Calculated properties

| Compound | Symmetry | Case | Functional | κ_L,a [W/mK] | Lattice contribution to the b-axis thermal conductivity [W/mK] | Lattice thermal conductivity along [001] [W/mK] |
|---|---|---|---|---|---|---|
| monoclinic Mn2P2S7 | C2, #5 | evaluated at temperature T = 300 K | r²SCAN | 2.4 | 1.9 | 2.2 |